First-principles data

Crystal  Space group  System  Method  Q$_{Bader}$(Re), q = +2 [e]  Q$_{Bader}$(Re), q = +1 [e]  Q$_{Bader}$(Re), q = 0 [e]  Q$_{Bader}$(Re), q = -1 [e]
tetragonal InAlP$_{2}$  P-4m2  Re atom occupying an In lattice site (Re$_{\mathrm{In}}$)  r2SCAN  0.74  0.66  0.57  0.47